Calculated properties

We ran r²SCAN + T-matrix and Boltzmann transport on substitutional Au on the In site in bixbyite indium oxide [Ia$\bar{3}$] (S6-symmetric In site, neutral) (remark: this method missed its lab check) and found that its threshold defect concentration (lowering the lattice thermal conductivity at 300 K by 10%) is 7.5e+19 cm⁻³.
We ran HSE06 (partly with r²SCAN force constants) + T-matrix and Boltzmann transport on substitutional Ga on the C site in 4H-silicon carbide [P6$_{3}$mc] (4H polytype, hexagonal (h) C site, neutral, 1 unpaired electron, averaged over directions) (remark: the same calculation in r2SCAN missed its lab check; leaves out scattering by the defect's spin or reorientation; rough, as its electronic state depends on the k-points) and found that its threshold defect concentration (lowering the lattice thermal conductivity at 300 K by 10%) is 8e+17 cm⁻³ and its threshold defect concentration (lowering the lattice thermal conductivity at 300 K by 50%) is 1.8e+19 cm⁻³.
We ran r²SCAN + T-matrix and Boltzmann transport on substitutional Mn on the Ga site in β-gallium oxide [C2/m] (octahedral Ga site, charge +1, 3 unpaired electrons, no free-carrier scattering, averaged over directions) (remark: this method missed its lab check on dopants that give free carriers; the defect's scattering is probably a little low; leaves out scattering by the defect's spin or reorientation) and found that its threshold defect concentration (lowering the lattice thermal conductivity at 300 K by 10%) is 2.3e+20 cm⁻³.
When substitutional P on the Zn site in zinc telluride (charge +1, no free-carrier scattering) is calculated with HSE06 (partly with r²SCAN force constants) + T-matrix and Boltzmann transport (remark: the same calculation in r2SCAN missed its lab check on dopants that give free carriers; the defect's scattering is probably a little low; from a small supercell, whose images affect the defect strongly), the threshold defect concentration (lowering the lattice thermal conductivity at 300 K by 10%) is 7.3e+17 cm⁻³ and the threshold defect concentration (lowering the lattice thermal conductivity at 300 K by 50%) is 3e+19 cm⁻³.